First-principles data

crystal	space group	method	remark	alloy formation enthalpy from the R3 parent compounds MgZnGe2O6 and MgZnSi2O6 [meV atom⁻¹]
ordered Mg0.5Zn0.5Si0.5Ge0.5O3	R3, no. 146	HSE06 hybrid DFT	doubtful: it includes the strain energy of another functional's geometry	7.127